Calculated properties

Calculations on C on Al's site in wurtzite AlN (space group P63mc) (charge 0, spin 1/2, about Cs symmetry) with r2SCAN on HSE06 geometries yield a net spin on all the Al atoms of 0.17 electrons, a net spin on all the C atoms of 0.65 electrons and a net spin on all the N atoms of 0.18 electrons. Calculations on the nitrogen-vacancy pair (N(O)–V(O)) in α-Al2O3 (space group R-3c) (q = +2, S = 1/2, approximately C1 symmetry) with HSE06 yield a net spin on all the Al atoms of 0.02 electrons, a net spin on all the N atoms of 0.82 electrons and a net spin on all the O atoms of 0.16 electrons.